Computed values

DFT-r2SCAN run on amorphous In-Ga-Zn oxide (In:Ga:Zn = 4:2:3), O atom (bonded to 3 In and 1 Zn; 2.89 Å from the defect) at an O vacancy holding one H (charge -1; as H on metal; the missing O was bonded to 1 In, 1 Ga and 2 Zn; nearest metals Zn at 1.6 Å, Ga at 1.7 Å, Zn at 2.0 Å, In at 2.6 Å and Zn at 3.2 Å) (remark: not checked against measurements; a learned potential made the glass; it may ionize in a larger cell; metals trap two of the electrons, and in HSE06 such forms are almost never as stable as charge +1; without the cell's charged background, about 0.2 eV higher per unit of positive charge; with the core hole its sign may differ) finished: O 1s binding energy shift without final-state effects, relative to the O average in the defect-free film = -0.31 eV, initial-state O 1s core-level binding energy shift relative to the same atom in the defect-free structure = -0.15 eV
DFT-r2SCAN run on amorphous multicomponent oxide with In, Ga and Zn cations in a mole ratio of 3:1:1, O atom (bonded to 3 In and 1 Zn; 3.05 Å from the defect) at an O vacancy with one H 2.2 Å away (charge -1; as H on metal; the missing O was bonded to 2 In and 1 Zn; the metals nearest to the vacant site are In at 1.6 Å, Zn at 1.7 Å, In at 2.4 Å, Ga at 3.3 Å and In at 3.5 Å) (remark: not checked against measurements; a learned potential made the glass; it may ionize in a larger cell; metals trap two of the electrons, and in HSE06 such forms are almost never as stable as charge +1; without the cell's charged background, about 0.2 eV higher per unit of positive charge; with the core hole its sign may differ) finished: O 1s binding energy shift without final-state effects, relative to the O average in the defect-free film = 0.09 eV, initial-state O 1s core-level binding energy shift relative to the same atom in the defect-free structure = 0.29 eV
DFT-r2SCAN run on amorphous multicomponent oxide with In, Ga and Zn cations in a mole ratio of 10:1:1, O atom (bonded to 4 In; 2.98 Å from the defect) at an O vacancy with one H 2.1 Å away (charge -1; as H on metal; the missing O was bonded to 3 In and 1 Zn; the metals nearest to the vacant site are In at 1.6 Å, In at 1.8 Å, Zn at 2.4 Å, In at 2.8 Å and In at 3.5 Å) (remark: not checked against measurements; a learned potential made the glass; it may ionize in a larger cell; metals trap two of the electrons, and in HSE06 such forms are almost never as stable as charge +1; without the cell's charged background, about 0.2 eV higher per unit of positive charge; with the core hole its sign may differ) finished: O 1s binding energy shift without final-state effects, relative to the O average in the defect-free film = 0.15 eV, initial-state O 1s core-level binding energy shift relative to the same atom in the defect-free structure = 0.10 eV
DFT-r2SCAN run on amorphous In-Zn mixed oxide with a molar In-to-Zn ratio of 2:1, O atom (bonded to 4 In; 3.93 Å from the defect) at interstitial H (charge +1; as a hydroxyl; nearest metals Zn at 2.3 Å, Zn at 2.4 Å, In at 2.7 Å, Zn at 2.9 Å and In at 2.9 Å) (remark: not checked against measurements; a learned potential made the glass; without the cell's charged background, about 0.2 eV higher per unit of positive charge; with the core hole its sign may differ) finished: O 1s binding energy shift without final-state effects, relative to the O average in the defect-free film = -0.14 eV, initial-state O 1s core-level binding energy shift relative to the same atom in the defect-free structure = 0.12 eV
DFT-r2SCAN run on amorphous multicomponent oxide with In, Ga and Zn cations in a mole ratio of 2:1:3, O atom (bonded to 1 In, 1 Ga and 1 Zn; 3.03 Å from the defect) at an O vacancy (charge +2; the missing O was bonded to 2 Ga and 2 Zn; nearest metals Ga at 1.9 Å, Zn at 2.4 Å, Ga at 2.4 Å, Zn at 2.5 Å and Zn at 3.6 Å) (remark: not checked against measurements; a learned potential made the glass; includes a lasting rearrangement of the glass; without the cell's charged background, about 0.2 eV higher per unit of positive charge; with the core hole its sign may differ) finished: O 1s binding energy shift without final-state effects, relative to the O average in the defect-free film = -0.28 eV, initial-state O 1s core-level binding energy shift relative to the same atom in the defect-free structure = 0.04 eV
DFT-r2SCAN run on amorphous multicomponent oxide with In, Ga and Zn cations in a mole ratio of 3:2:1, O atom (bonded to 2 In and 1 Ga; to 2 In, 1 Ga and 1 Zn without the defect; 2.58 Å from the defect) at an O vacancy holding one H (charge -1; as H on metal; the missing O was bonded to 1 In, 1 Ga and 1 Zn; nearest metals In at 1.9 Å, Ga at 2.0 Å, Zn at 2.4 Å, In at 2.5 Å and Ga at 3.0 Å) (remark: not checked against measurements; a learned potential made the glass; it may ionize in a larger cell; metals trap two of the electrons, and in HSE06 such forms are almost never as stable as charge +1; includes a lasting rearrangement of the glass; without the cell's charged background, about 0.2 eV higher per unit of positive charge; with the core hole its sign may differ) finished: O 1s binding energy shift without final-state effects, relative to the O average in the defect-free film = -0.36 eV, initial-state O 1s core-level binding energy shift relative to the same atom in the defect-free structure = -0.40 eV
DFT-r2SCAN run on amorphous In-Ga mixed oxide with a molar In-to-Ga ratio of 2:1, O atom (neighbours Ga at 1.85 Å (which has 4 O), In at 2.08 Å (4 O), In at 2.16 Å (6 O)), defect-free, quenched sample 6 (remark: not checked against measurements; a learned potential made the glass) finished: O 1s binding energy shift without final-state effects, relative to the O average in the defect-free film = 0.07 eV
DFT-r2SCAN run on amorphous Ga₂O₃ (a-Ga₂O₃), O atom (bonded to 3 Ga; 2.89 Å from the defect) (the higher in shift of 2 such) at an O vacancy holding one H (charge +1; as H on metal; the missing O was bonded to 3 Ga; nearest metals Ga at 1.7 Å, Ga at 1.9 Å, Ga at 2.8 Å, Ga at 2.9 Å and Ga at 3.2 Å) (remark: not checked against measurements; a learned potential made the glass; without the cell's charged background, about 0.2 eV higher per unit of positive charge; with the core hole its sign may differ) finished: O 1s binding energy shift without final-state effects, relative to the O average in the defect-free film = 0.20 eV, initial-state O 1s core-level binding energy shift relative to the same atom in the defect-free structure = 0.12 eV